Task: estimate the LAK on r²SCAN geometries result for 4H-SiC:Cd (P63mc, [Cd] = 1.3×10²¹ cm⁻³, 2.78% of C sites) (ordered array of neutral impurities on hexagonal (h) sites, 4 nearest-neighbor Si, pure host's r2SCAN lattice, local symmetry 3m, spin-orbit coupling neglected) (remark: not checked against measurements; another form is close in energy, and other methods may prefer it).
Answer: calculated ε̄_p(min) − E$_{V}$ of the in-gap Cd p level, minority spin 2.16 eV, calculated bottom of the Cd p in-gap level in the minority-spin channel, referenced to the valence band maximum 1.70 eV, calculated upper edge of the minority-spin Cd p in-gap level relative to the VBM 2.78 eV, occupancy of the minority-spin Cd p-like gap state 67 % and on-site Cd contribution to the minority-channel Cd p state in the forbidden gap 29 %